First-principles data

Task: estimate the HSE06 result for a (0001)-oriented surface of Sc$_4$Co$_2$Cu intermetallic (R$\bar{3}$m, #166) (t$_{film}$ = 7.0 Å).
Answer: theoretical bandgap energy 0.00 eV

Q: What does PBEsol+D3(BJ) give for a (11$\bar{2}$0)-oriented surface of rhombohedral KO$_3$I (t$_{film}$ = 12.3 Å)?
A: The EA is 3.04 eV.